Calculated properties

Crystal, Space group, System, Theory, Remark, Result
L12 Pt3In, No. 221, (111) surface plane, r²SCAN, "on (111), next to Pt", r2SCAN activation energy for dissociation of adsorbed H2O 0.91 eV; r2SCAN H2O(g) dissociative chemisorption barrier 0.55 eV; ETS for H2O dissociation in r2SCAN 0.553 eV
V4W3Al, No. 47, (001) surface plane, r²SCAN, "on the VW side of (001), next to V and W", "r2SCAN activation energy for dissociation of adsorbed H2O 0.29 eV; E_ads(dissociated H2O, adjacent fragments, r2SCAN) -2.76 eV"
rock-salt TiC, Fm-3m, (100) surface, r²SCAN, "on (100), O next to Ti, H to C and Ti", r2SCAN activation energy for dissociation of adsorbed H2O 0.54 eV; ETS for H2O dissociation in r2SCAN -0.031 eV
Zr3GaC, No. 63, (010) surface plane, r²SCAN, "on (010), nearest to Zr", r2SCAN activation energy for dissociation of adsorbed H2O 0.21 eV; ETS for H2O dissociation in r2SCAN -0.862 eV
ZrTa2N, No. 129, (001) surface plane, r²SCAN, "on (001), O next to Zr, H to N and Zr", r2SCAN activation energy for dissociation of adsorbed H2O 0.19 eV; ETS for H2O dissociation in r2SCAN -0.499 eV
Li12Cd6In, No. 148, (0001) surface plane, r²SCAN, "on (0001), O next to Li, H to Cd and Li", "r2SCAN activation energy for dissociation of adsorbed H2O 0.27 eV; E_ads(dissociated H2O, adjacent fragments, r2SCAN) -2.49 eV; ETS for H2O dissociation in r2SCAN -0.544 eV"
Au3Zn, Pm-3m, (111) surface, r²SCAN, "on (111), O next to Zn, H to Au", "r2SCAN activation energy for dissociation of adsorbed H2O 1.17 eV; r2SCAN H2O(g) dissociative chemisorption barrier 0.70 eV; E_ads(dissociated H2O, adjacent fragments, r2SCAN) 0.43 eV; ETS for H2O dissociation in r2SCAN 0.702 eV"
ZrTa3B4, No. 25, (001) surface plane, r²SCAN, "on the Ta side of (001), O nearest to Ta, H to B", r2SCAN activation energy for dissociation of adsorbed H2O 0.13 eV; ETS for H2O dissociation in r2SCAN -1.005 eV